DFT results

compound, symmetry, case, functional, remark, density of states within about 0.4 eV of the Fermi level [states/eV per atom]
Nb6SnS8, P-3, "neutral S vacancy (6-fold site), 30-atom cell", HISS, doubtful, 0.163
Sc2TiRu3Si3, "Cm, #8", "As incorporated on the Si sublattice (next to 3 Ru, 4 Sc and 2 Ti), on 1 of 9 sublattice sites", DFT (r2SCAN), -, 0.395
Nb4VGe3, I4/mcm, -, N12, -, 0.640
CaY2ZrP4, "P2/m, #10", "Ti incorporated on the Y sublattice (site 2 of 2), on 1 of 8 sublattice sites", DFT-PBEsol, -, 0.184
SrRh6SiAs3, "P-6m2, #187", -, DFT-PBEsol, -, 0.442
Mo3Ir, Pm-3n, -, SCAN+rVV10, -, 1.000
Y2In3, "Fdd2, #43", -, DFT-PBEsol, -, 0.714
Sr5AgO6, "C2/m, #12", "neutral O monovacancy (site 1 of 2), periodic cell with 36 atoms", DFT-PBEsol, -, 0.328
ordered Mg1.5Zn0.5Au, "P4/mmm, #123", "Hg incorporated on the Au sublattice, on 1 of 16 sublattice sites", AM05, -, 0.299
La2Ag3Zn4In, "P-4m2, #115", "neutral La antisite on the Zn site (site 1 of 3), periodic cell with 30 atoms", BLYP, -, 0.692
RuCu3Al8, "Pm-3m, #221", "Cd incorporated on the Al sublattice, on 1 of 32 sublattice sites", DFT-PBEsol, -, 0.384
Ca3La5Se8, "R-3m, #166", "neutral La monovacancy (site 3 of 3), periodic cell with 32 atoms", mTASK, -, 0.327
Zr2BiAs, P63/mmc, "Mg substituting for Bi, 1 in 8", r²SCAN+SOC, -, 0.436
AuIn2, Fm-3m, "W substituting for Au, 1 in 8", DFT-PBEsol, -, 0.391
Au4CuInSn6, "R3, #146", "neutral Sn monovacancy (site 1 of 2), periodic cell with 24 atoms", DFT-PBEsol, -, 0.389
PdNi2Ge2Si, "P4mm, #99", -, SCAN, -, 0.436
ikunolite (Bi4S3), R-3m, "neutral Bi vacancy (6-fold site), 28-atom cell", DFT (LDA), -, 0.306
TiCoAl, Cmcm, -, r²SCAN+rVV10, -, 0.711
La2InGe2, "P4/mbm, #127", "Ga incorporated on the In sublattice, on 1 of 6 sublattice sites", DFT-PBEsol, -, 0.472
ordered Mg0.25Zn0.75La, "Pmmm, #47", "Ca incorporated on the La sublattice (next to 6 La, 2 Mg and 6 Zn), on 1 of 16 sublattice sites", hybrid DFT (HSE06), -, 0.810
Ti2Sn, P63/mmc, "Sb substituting for Sn, 1 in 12", DFT-PBEsol, "doubtful: the average over energy may be far from the value at the Fermi level itself, and can even change the other way", 0.935
Zr2S3, "P-31c, #163", "neutral S monovacancy, periodic cell with 40 atoms", DFT-PBEsol, -, 0.464
PtPdSi, "Cm, #8", "neutral Pt monovacancy (4-fold site), periodic cell with 27 atoms", DFT-PBEsol, -, 0.216
V2AlC MAX phase, P63/mmc, "Ta substituting for V, 1 in 16", OFR2, -, 0.542